Calculated properties

[HSE06] 4H-SiC, Cu replacing Si (Cu_Si), 4H polytype, charge +1, spin 1, on the hexagonal site of Si, about C1 symmetry: net unpaired spin on all carbon atoms combined = 1.47 electrons, net unpaired spin on all copper atoms combined = 0.41 electrons, net unpaired spin on all silicon atoms combined = 0.12 electrons